rev-vdW-DF2//r2SCAN+rVV10 gives the reaction Hf(NMe2)4 → Hf(NMe2)3* + NMe2* (Hf(NMe2)4 = tetrakis(dimethylamido)hafnium) at a full inhibitor layer of CF3C2H4SH (bound by CF3C2H4SH → C3H4SF3* + ½ H2; 5.7 per nm²) on bare Ru(0001) surface (in-plane cell area 1.57 nm²) (remark: not checked against measurements; a surface atom is drawn up, over an unknown barrier; from a constrained structure, not a true saddle; the inhibitors move aside, over an unknown barrier) an ETS − E(separated reactants) of 7.14 eV, an activation energy from the adsorbed state of 7.58 eV and a change in transition-state energy due to the inhibitor (inhibited − uninhibited, most favorable site on each) of 9.70 eV.
optB88-vdW//r2SCAN+rVV10 gives the reaction SiH3(NSi2H6) → SiH3* + NSi2H6* at a full inhibitor layer of butanethiol (bound by BuSH → C4H9S* + ½ H2; 5.6 per nm²) on pristine TiN(100) (in-plane cell area 1.78 nm²) (remark: not checked against measurements; from a constrained structure, not a true saddle; the inhibitors move aside, over an unknown barrier; the reference layer relaxed to a lower form) an ETS − E(separated reactants) of 4.54 eV, an activation energy from the adsorbed state of 5.00 eV and a change in transition-state energy due to the inhibitor (inhibited − uninhibited, most favorable site on each) of 6.13 eV.